β-Si3N4(0001) with 6.0 NH2 and 6.0 NH per nm², band of the N-H stretch of hydrogen-bonded NH2 bonded to two Si (2 modes per cell) at the reacting site after the step N-MoF5* + N2H4 → N-MoF4(NHNH2)* + HF (earlier: MoF6 binds at N-H and loses F as HF; one surface proton had also moved), 1.5 nm² cell by rev-vdW-DF2 (remark: such values missed their lab check in r2SCAN+rVV10; the product may have lower forms) → intensity-weighted mean harmonic frequency 2930 cm⁻¹
α-quartz SiO2, defect pair of an Al dopant on a Si site and a N dopant on an O site, charge 0, C1 symmetry, local vibrational mode: the only one, mainly a stretch of Si-N, in a phonon gap by RPBE at r²SCAN's lattice (remark: its lab check passed, but had no case like this; may lie within the host's longitudinal optical band) → harmonic frequency 884 cm⁻¹
H/Si(001)-(2×1), band of the wag of BH2 bonded to two Ge (one mode per cell) at the reacting site after the step BH3(g) + H* → BH2* + H2(g) (at a surface Ge atom next to Ge), cell covering 2.4 square nanometres by DFT (PBEsol) (remark: the product may have lower forms) → harmonic vibrational frequency 734 cm⁻¹
hydroxylated α-Al2O3(0001) surface with 15.3 bridging OH groups per nm², band of the antisymmetric Si-H stretch of SiH3 bonded to O (2 modes per cell) at the reacting site after the step O-H* + SiH3(NSi2H6) → O-SiH3* + disilazane, cell covering 1.4 square nanometres by rev-vdW-DF2 (remark: such values missed their lab check in r2SCAN+rVV10; the product may have lower forms) → intensity-weighted mean harmonic frequency 2107 cm⁻¹
wurtzite GaN (P63mc), S on N's site next to interstitial H, charge 0, Cs symmetry, local vibrational mode: the 3rd highest of 3 by RPBE at r²SCAN's lattice → harmonic frequency 1179 cm⁻¹
gaseous IrI3⁻, doublet, anion of: iridium triiodide by ωB97X-D3(BJ) (remark: a ground state's spin is unsure) → ω_1 (harmonic, 6 modes in ascending order) 27 cm⁻¹, ω_2 (harmonic, 6 modes in ascending order) 52 cm⁻¹, ω_3 (harmonic, 6 modes in ascending order) 66 cm⁻¹, ω_4 (harmonic, 6 modes in ascending order) 166 cm⁻¹, ω_5 (harmonic, 6 modes in ascending order) 221 cm⁻¹, ω_6 (harmonic, 6 modes in ascending order) 231 cm⁻¹
sinoite (Si2N2O), defect pair of a P dopant on a Si site and a H interstitial defect, charge 0, C1 symmetry, local vibrational mode: the highest of 4, mainly a stretch of P-H by PBEsol at r²SCAN's lattice → harmonic frequency 2252 cm⁻¹
4H-SiC, defect pair of a Cl dopant on a C site and a Si-on-C antisite defect, 4H polytype, charge +1, Cs symmetry, local vibrational mode: the highest of 3, in a phonon gap by PBEsol at r²SCAN's lattice (remark: its lab check passed, but had no case like this; the structure may be metastable in r2SCAN) → harmonic frequency 674 cm⁻¹
monoclinic ZrO2, defect pair of a Nb dopant on a Zr site and a H interstitial defect, charge 0, C1 symmetry, local vibrational mode: the 2nd highest of 3 by HSE06 at r²SCAN's lattice → harmonic frequency 1217 cm⁻¹
hydroxyl-covered monoclinic HfO2(001) with 7.6 bridged OH groups per nm², band of the rock of CH3 bonded to Si (mixed with the antisymmetric Si-C stretch of CH3 bonded to Si; the 3rd highest in wavenumber of 3 such; 2 modes per cell) at the reacting site after the step O-H* + SiMe3(NMe2) → O-SiMe3* + HNMe2, cell covering 1.1 square nanometres by rev-vdW-DF2 (remark: such values missed their lab check in r2SCAN+rVV10; the product may have lower forms) → intensity-weighted mean harmonic frequency 661 cm⁻¹
Ge-I, defect pair of B at a substitutional site and Sn at a substitutional site, at the measured lattice, charge -1, C3v symmetry, local vibrational mode: the 2nd highest of 2, mainly a stretch of Sn-B by r2SCAN meta-GGA → harmonic frequency 538 cm⁻¹, harmonic vibrational frequency (64-site supercell, single k-point) 507 cm⁻¹, ω_harm (defect B: ¹¹B → ¹⁰B) 563 cm⁻¹
wurtzite AlN (P6_3mc, No. 186), defect pair of a H interstitial defect and a native N interstitial, charge -2, Cs symmetry, local vibrational mode: the 3rd highest of 4 by HSE06 at r²SCAN's lattice → harmonic vibrational frequency (72-site supercell, single k-point) 1180 cm⁻¹